Computed values

[HSE06] orthorhombic Cs2K2Se4Zr [C222]: theoretical bandgap = 3.21 eV
[HSE06] SrRu2S6 [P-31m]: theoretical bandgap = 0.62 eV